| formula | space group | system | functional | theoretical energy gap [eV] |
|---|---|---|---|---|
| In3GaNAs3 | P3m1 | - | MS-B86bl | 0.00 |
| CuAuGa₂S₄ | I4̄, no. 82 | - | LDA+SOC | 0.30 |
| Ta2CrMnCo2 | C2/m | - | DFT (PBEsol) | 0.00 |
| RhPdZnAl | P4mm, no. 99 | with the lattice vectors of RhPdZnGa | r2SCAN meta-GGA | 0.00 |